{"compound": "amorphous InGaZnO4", "system": "In atom (bonded to 6 O; 2.89 Å from the defect) at interstitial H (charge +1; as a hydroxyl; nearest metals Zn at 2.4 Å, In at 2.7 Å, In at 2.9 Å, Zn at 2.9 Å and In at 2.9 Å)", "method": "r2SCAN meta-GGA", "remark": "such values missed their lab check, which had only other elements; a learned potential made the glass; includes a lasting rearrangement of the glass", "¹¹⁵In nuclear quadrupole coupling constant (C_Q) [MHz]": 188, "electric field gradient asymmetry parameter": 0.48}